We ran DFT-LDA on ZrCdO₃ (R3c) (+0.5% (10-10) biaxial strain) and found that its computed energy band gap is 2.5 eV.

When CoNiSi2 (P21) (+3% uniaxial strain along [001], other dimensions held) is calculated with GGA-PBE, the mean distance to the closest neighbouring atom is 2.355 Å, the shortest bond length from Ni to its first coordination sphere is 2.372 Å and the maximum distance from Ni to its first-shell neighbors is 2.831 Å.

We ran GGA-PBEsol on 4H-ZnS (P63mc) (-0.75% biaxial strain in the (0001) plane) and found that its out-of-plane strain normal to (0001) is 0.491 %.

We ran GGA-PBE on Pt (+1.2% (111) biaxial strain) (remark: doubtful: it includes the strain energy of another functional's geometry) and found that its total energy per atom referenced to zero strain is -8.450 meV atom⁻¹.

When a sheet of VAsCl is calculated with r²SCAN (remark: doubtful), the WF is 3.9 eV.

When a sheet of C (-1% biaxial strain in its plane) is calculated with GGA-PBEsol, the WF is 4.2 eV.

We ran rev-vdW-DF2 on Ge7SiC8 (P3m1) (-0.8% biaxial strain in the (0001) plane) and found that its volume per atom is 13 Å3/atom.

We ran GGA-PBE on WGeC₂ (P3m1) and found that its ρ is 9.136 g/cm³, its mean distance to the closest neighbouring atom is 2.017 Å, its unit cell dimension a is 3.200 Å, its length of lattice vector c is 5.751 Å and its average distance from the Ge site to its 4 nearest neighbors is 2.002 Å.

When Sn2Ge3Si3 (P3m1) is calculated with r²SCAN, the volume per atom is 25 Å3/atom.

We ran DFT-LDA on a 2D slab of NbTe₂ and found that its WF is 5.2 eV.

When Se (P3221) (at 4 GPa) is calculated with GGA-PBEsol (remark: doubtful: the gap is so narrow that the bands may be crossed or inverted), the computed energy band gap is 0.0 eV. Experiment gives Se (grey selenium) at ambient pressure a band gap of 1.8 eV (300 K).

We ran SevenNet-l3i5 (machine-learned potential) on In₄PAs₂Sb (R3m) (+3% (0001) biaxial strain, out-of-plane dimension fixed) and found that its total energy per atom referenced to zero strain is 16.80 meV atom⁻¹ and its mean in-plane stress (negative in compression) is 2.767 GPa.

We ran GGA-PBEsol on Hf₃SnPb₂O₉ (P4/mmm) and found that its computed minimum vertical band gap is 2.088 eV.

We ran r2SCAN+rVV10 on ReMoS₃Se (P3m1) and found that its net magnetic moment μ is 0.1 μB/atom.

We ran DFT-LDA on SbVS₄ (P-6m2) (FM) (remark: doubtful: it includes the strain energy of another functional's geometry) and found that its ΔE_f is -0.4 eV per atom.

We ran GGA-PBEsol on Cu₅Ni₂ (C2/m) (-2% (001) biaxial strain) and found that its density of states N(E) averaged over approximately E_F ± 0.2 eV is 0.590 states/eV per atom.